Simulation summary

Calculations on UNCl (uranium nitride chloride) (space group P4/nmm, #129) (calculated at 600 K) with r²SCAN yield a lattice thermal conductivity of 3.0 W/(m K), an isotopically pure lattice thermal conductivity of 3.0 W/(m K), a lattice thermal conductivity in 100 nm grains of 2.6 W/(m K), a lattice thermal diffusivity of 1.4 mm²/s, an isochoric heat capacity of 2.20 MJ/(m³ K) and a heat capacity weighted anharmonic linewidth percent of frequency of 5.0.
Calculations on LiBaPO4 (lithium barium phosphate) (space group P31c, #159) (calculated at 300 K) with r²SCAN yield a lattice thermal conductivity (a) of 0.77 W/(m K), a lattice thermal conductivity (b) of 0.77 W/(m K) and a lattice thermal conductivity (c) of 1.2 W/(m K).